DFT results

1. orthorhombic intermetallic Sc$_2$FeCo$_2$ (space group Immm, No. 71): r2SCAN mean Bader effective charge Q$_B$ of Sc 1.49 e, mean Bader effective charge Q$_B$ of Fe -0.51 e, mean Bader effective charge Q$_B$ of Co -1.24 e
2. monoclinic C$_4$H$_2$KN$_3$O (space group P2$_1$/c, No. 14): r2SCAN+rVV10 N–H nearest-neighbor distance 1.01 Å, C–N nearest-neighbor distance 1.17 Å, C–O nearest-neighbor distance 1.26 Å, nearest-neighbour C–C distance 1.39 Å, K–O nearest-neighbor distance 2.68 Å
3. orthorhombic intermetallic BaAl$_3$ (space group Pmma, No. 51): r2SCAN mean Bader effective charge Q$_B$ of Ba 1.13 e, mean Bader effective charge Q$_B$ of Al -0.38 e
4. orthorhombic francium sodium arsenide (FrNa$_5$As$_2$) (space group Immm, No. 71): r2SCAN + SOC spin splitting ΔE$_{VB}$ 0.00 meV, valence-band spin-splitting constant 0.00 eV Å, spin splitting of the conduction band 0.00 meV, linear spin-splitting coefficient of the conduction band 0.00 eV Å
5. triclinic C$_{20}$H$_{15}$BrN$_2$OS (space group P$\bar{1}$, No. 2): r2SCAN+rVV10 S NQCC (absolute value) 32.2 MHz, maximum sulfur nuclear quadrupole resonance (NQR) frequency 18.4 MHz, electric field gradient (EFG) V$_{zz}$ at bromine nuclei 74.3 ×10²¹ V/m², η of the EFG at Br 0.08, Br NQCC (absolute value) 555 MHz, maximum bromine nuclear quadrupole resonance (NQR) frequency 278 MHz
6. tetragonal intermetallic YCo$_9$Al$_2$ (space group P4/mbm, No. 127): r2SCAN + SOC spin magnetization μ₀M 1.08 T
7. rhombohedral uranium cobalt hydride (UCoH$_6$) (space group R$\bar{3}$m, No. 166): HSE06 calculated smallest valence-to-conduction band separation at the same k-point 0.45 eV
8. trigonal intermetallic TaNb$_2$Mn$_8$Al (space group P3m1, No. 156): r2SCAN calculated E$_g$ 0.00 eV
9. Pb2Bi2Se2S3 (space group P-3m1): r2SCAN+rVV10 number of 6s electrons per lead atom in filled states 1.9, band center ε_6s − E$_{VBM}$ of occupied Pb states -7.25 eV, number of 6p electrons per lead atom in filled states 1.5, number of 6s electrons per bismuth atom in filled states 2.0, band center ε_6s − E$_{VBM}$ of occupied Bi states -10.45 eV, number of 6p electrons per bismuth atom in filled states 2.3
10. orthorhombic intermetallic Y$_3$Ag$_5$Al$_6$ (space group Immm, No. 71): r2SCAN C44 52.9 GPa, C55 43.1 GPa, C66 61.3 GPa
11. monoclinic intermetallic Ba$_3$Pt$_4$In$_7$ (space group C2/m, No. 12): r2SCAN calculated E$_g$ (with SOC) 0.00 eV
12. Fr2CoMnS4 (space group Fddd): r2SCAN+rVV10 electric field gradient (EFG) V$_{zz}$ at manganese nuclei -1.07 ×10²¹ V/m², η of the EFG at Mn 0.34, Mn NQCC (absolute value) 8.54 MHz, maximum manganese nuclear quadrupole resonance (NQR) frequency 2.51 MHz, electric field gradient (EFG) V$_{zz}$ at sulfur nuclei -5.20 ×10²¹ V/m², η of the EFG at S 0.65